Simulation summary

SrPb2S3 (space group Immm) by r2SCAN shifted to the HSE06 gap+SOC -> zero-frequency electronic refractive index 3.16, high-frequency dielectric constant 10.0, refractive index n (λ = 589 nm) 3.66, long-wavelength Δn 0.366, birefringence at 589 nm 0.381, photon energy hν at the 1 per micron onset of direct absorption 1.41 eV